Q: What does r2SCAN give for Pd substituting for Ir in IrCoGa2 (Fm-3m) (1 in 8) (remark: doubtful)?
A: The total spin moment m_s of the cell is 7.686 Bohr magnetons.

Task: estimate the r2SCAN result for Mn replacing vanadium in C15 TaV2 (Fd-3m) (1 in 16).
Answer: ΔE_sub -0.75 eV

Q: What does PBEsol give for a neutral Pt-on-Si antisite (site 2 of 3) in La2ScPt3Si4 (P-4m2) (30-atom cell)?
A: The density of states N(E) averaged over approximately E_F ± 0.4 eV is 0.509 states/eV per atom.

Q: What does PBEsol give for a neutral O interstitial in Cs2MgH4 (I4/mmm) (63-atom cell)?
A: The calculated largest gap near E_F is 2.895 eV and the calculated energy gap between occupied and unoccupied states is 2.895 eV.

Task: estimate the r2SCAN+D3(BJ) result for a free-standing 2D crystal of YbOBr (P4/nmm) (3 layers) (remark: 4f levels left out).
Answer: EA 2.47 eV

Task: estimate the optPBE-vdW result for Li substituting for Cu in Rh3CuAl4 (Pmmm) (1 in 4).
Answer: density of states N(E) averaged over approximately E_F ± 0.4 eV 0.354 states/eV per atom

Q: What does r2SCAN give for FrCsTeCl6 (F-43m)?
A: The V/N is 33.2 A^3/atom.

Task: estimate the r2SCAN result for a neutral H interstitial in Ra2MnF6 (P-3m1) (27-atom cell).
Answer: total spin moment m_s of the cell 16 Bohr magnetons and largest local spin magnetic moment μ_spin 4.595 Bohr magnetons

Task: estimate the r2SCAN+SOC result for Pt replacing Pd in Sc4Ru3Pd (P4/mmm) (1 in 4).
Answer: density of states N(E) averaged over approximately E_F ± 0.4 eV 0.535 states/eV per atom

Task: estimate the vdW-DF2 result for Mg2Pb2SnS5(11-20) surface (R3m) (5.9 Å film).
Answer: EA 4.23 eV

Q: What does PBEsol+D3 give for a neutral missing Rb atom in CsRbAgSb (P21/m) (32-atom cell) (remark: doubtful: the moment doesn't fit the electron count, so bands are partly filled on this k-mesh)?
A: The calculated largest gap near E_F is 1.113 eV and the calculated energy gap between occupied and unoccupied states is 0.000 eV.

Task: estimate the r2SCAN result for YInSnBr6 (P312).
Answer: bulk modulus B 15 GPa